First-principles data

Formula	Case	Method	Remark	Result
fragmentation of an isolated ZrF(OH)2 molecule into ZrF(OH)⁻ and OH upon electron attachment	-	PBE0-D3(BJ)//ωB97X-D3(BJ)	not checked against measurements	thermochemical onset at 0 K 4.90 eV
amorphous oxide of In and Ga in the atomic ratio 1:1	O atom (bonded to 1 In and 2 Ga; 3.02 Å from the defect) at interstitial H (charge -1; as H on metal; nearest metals In at 1.7 Å, In at 2.0 Å, Ga at 3.2 Å, Ga at 3.5 Å and In at 3.5 Å)	r²SCAN	such values missed their lab check; a learned potential made the glass; usually not the lowest form at this charge; includes a lasting rearrangement of the glass	¹⁷O quadrupolar coupling constant C_Q 6.21 MHz; quadrupolar asymmetry 0.39